Calculations on triclinic Sn<sub>2</sub>B<sub>2</sub>O<sub>5</sub> (P1) with DFT (r2SCAN) yield an elastic constant (C24) of -1.7 GPa, an elastic constant (C25) of 2.3 GPa, an elastic constant (C26) of -13.5 GPa, an elastic constant (C34) of 7.7 GPa, an elastic constant (C35) of 18.3 GPa and an elastic constant (C36) of -6.6 GPa. With r²SCAN+rVV10, we obtain for cubic Sr<sub>4</sub>P<sub>2</sub>Se (Fd-3m) an elastic constant (C11) of 40.8 GPa, an elastic constant (C12) of 31.8 GPa and an elastic constant (C44) of 13.7 GPa. Calculations on triclinic AgS<sub>2</sub>O<sub>7</sub> (P-1) with DFT (r2SCAN) yield an elastic constant (C44) of 14.4 GPa, an elastic constant (C55) of 21.0 GPa, an elastic constant (C66) of 11.8 GPa, an elastic constant (C14) of 5.3 GPa, an elastic constant (C15) of 1.7 GPa and an elastic constant (C16) of -6.0 GPa. With DFT (r2SCAN), we obtain for monoclinic calcium ruthenium fluoride CaRuF<sub>5</sub> (P2<sub>1</sub>/c) an elastic constant (C44) of 27.5 GPa, an elastic constant (C55) of 20.9 GPa, an elastic constant (C66) of 67.4 GPa, an elastic constant (C15) of 7.7 GPa, an elastic constant (C25) of 10.8 GPa and an elastic constant (C35) of -11.3 GPa. Calculations on Fe2NiPt3 (Cmmm) with DFT (r2SCAN) yield an elastic constant (C11) of 299 GPa, an elastic constant (C12) of 168 GPa, an elastic constant (C13) of 194 GPa, an elastic constant (C22) of 303 GPa, an elastic constant (C23) of 191 GPa and an elastic constant (C33) of 295 GPa. With DFT (r2SCAN), we obtain for triclinic Rb<sub>2</sub>Rh(NO<sub>3</sub>)<sub>5</sub>·H<sub>2</sub>O (P-1) an elastic constant (C45) of -1.0 GPa, an elastic constant (C46) of -0.7 GPa and an elastic constant (C56) of 1.5 GPa. Calculations on monoclinic Ca<sub>6</sub>O<sub>5</sub>F (C2/m) with DFT (r2SCAN) yield an elastic constant (C46) of 7.9 GPa. With DFT (r2SCAN), we obtain for monoclinic Ge<sub>5</sub>SeS<sub>4</sub> (C2/m) an elastic constant (C46) of -22.4 GPa. With DFT (r2SCAN), we obtain for Y2AuGe (Amm2) an elastic constant (C11) of 143 GPa, an elastic constant (C12) of 68.9 GPa, an elastic constant (C13) of 58.3 GPa, an elastic constant (C22) of 134 GPa, an elastic constant (C23) of 46.2 GPa and an elastic constant (C33) of 162 GPa. Calculations on NbRuTe (R-3m) with r²SCAN+rVV10 yield an elastic constant (C11) of 182 GPa, an elastic constant (C12) of 59.6 GPa, an elastic constant (C13) of 27.4 GPa, an elastic constant (C33) of 46.5 GPa, an elastic constant (C44) of 11.9 GPa and an elastic constant (C14) of 5.4 GPa. Calculations on tetragonal Y<sub>8</sub>Sc intermetallic (I4/mmm) with DFT (r2SCAN) yield an elastic constant (C11) of 76.1 GPa, an elastic constant (C12) of 7.3 GPa, an elastic constant (C13) of 31.5 GPa, an elastic constant (C33) of 55.4 GPa, an elastic constant (C44) of 34.4 GPa and an elastic constant (C66) of 12.2 GPa. Calculations on tetragonal strontium palladium gallium germanide Sr<sub>2</sub>Pd<sub>4</sub>GaGe<sub>3</sub> (P-4m2) with DFT (r2SCAN) yield an elastic constant (C11) of 139 GPa, an elastic constant (C12) of 50.5 GPa, an elastic constant (C13) of 81.5 GPa, an elastic constant (C33) of 123 GPa, an elastic constant (C44) of 40.0 GPa and an elastic constant (C66) of 19.1 GPa. Calculations on C2H2N10Rb2 (P21/c) with r²SCAN+rVV10 yield an elastic constant (C46) of -0.9 GPa. With DFT (r2SCAN), we obtain for triclinic Zn<sub>3</sub>Sn intermetallic (P-1) an elastic constant (C44) of 26.6 GPa, an elastic constant (C55) of 26.2 GPa, an elastic constant (C66) of 37.7 GPa, an elastic constant (C14) of -5.3 GPa, an elastic constant (C15) of -9.2 GPa and an elastic constant (C16) of 3.4 GPa. With DFT (r2SCAN), we obtain for orthorhombic La<sub>3</sub>Au<sub>9</sub>In<sub>2</sub> intermetallic (Immm) an elastic constant (C44) of 26.7 GPa, an elastic constant (C55) of 6.4 GPa and an elastic constant (C66) of 20.0 GPa. Calculations on triclinic potassium bismuth copper sulfide KBiCu<sub>2</sub>S<sub>3</sub> (P-1) with DFT (r2SCAN) yield an elastic constant (C24) of 0.2 GPa, an elastic constant (C25) of 0.4 GPa, an elastic constant (C26) of 1.4 GPa, an elastic constant (C34) of 0.8 GPa, an elastic constant (C35) of -1.1 GPa and an elastic constant (C36) of 1.4 GPa. Calculations on monoclinic Mg<sub>3</sub>FeAl<sub>8</sub>Si<sub>10</sub>O<sub>36</sub> (C2) with r²SCAN+U yield an elastic constant (C11) of 212 GPa, an elastic constant (C12) of 101 GPa, an elastic constant (C13) of 98.2 GPa, an elastic constant (C22) of 220 GPa, an elastic constant (C23) of 93.4 GPa and an elastic constant (C33) of 184 GPa. With DFT (r2SCAN), we obtain for tetragonal PtCu<sub>5</sub>Au<sub>4</sub> intermetallic (P4/mmm) an elastic constant (C11) of 214 GPa, an elastic constant (C12) of 141 GPa, an elastic constant (C13) of 158 GPa, an elastic constant (C33) of 178 GPa, an elastic constant (C44) of 72.2 GPa and an elastic constant (C66) of 47.1 GPa. Calculations on ScZr2NiIr2Al3 (Amm2) with DFT (r2SCAN) yield an elastic constant (C44) of 62.7 GPa, an elastic constant (C55) of 97.4 GPa and an elastic constant (C66) of 93.7 GPa. With DFT (r2SCAN), we obtain for tetragonal Y<sub>2</sub>MnGa<sub>8</sub> intermetallic (P4/mmm) an elastic constant (C11) of 141 GPa, an elastic constant (C12) of 18.9 GPa, an elastic constant (C13) of 50.7 GPa, an elastic constant (C33) of 142 GPa, an elastic constant (C44) of 48.1 GPa and an elastic constant (C66) of 42.4 GPa. Calculations on CoMnCr4S8 (F-43m) with DFT (r2SCAN) yield an elastic constant (C11) of 134 GPa, an elastic constant (C12) of 68.9 GPa and an elastic constant (C44) of 48.6 GPa. With r²SCAN+U+rVV10, we obtain for alpha-VO(HPO<sub>4</sub>)·2H<sub>2</sub>O an elastic constant (C44) of 51.3 GPa, an elastic constant (C55) of 15.2 GPa, an elastic constant (C66) of 24.5 GPa, an elastic constant (C15) of 8.2 GPa, an elastic constant (C25) of 10.0 GPa and an elastic constant (C35) of 5.9 GPa. Calculations on tetragonal Y<sub>2</sub>AgAl<sub>8</sub> intermetallic (P4/mmm) with DFT (r2SCAN) yield an elastic constant (C11) of 164 GPa, an elastic constant (C12) of 13.5 GPa, an elastic constant (C13) of 54.5 GPa, an elastic constant (C33) of 147 GPa, an elastic constant (C44) of 49.7 GPa and an elastic constant (C66) of 50.3 GPa. With DFT (r2SCAN), we obtain for CuV2O6 (P-1) an elastic constant (C24) of 31.0 GPa, an elastic constant (C25) of 2.1 GPa, an elastic constant (C26) of 14.3 GPa, an elastic constant (C34) of 42.2 GPa, an elastic constant (C35) of -20.3 GPa and an elastic constant (C36) of -10.2 GPa.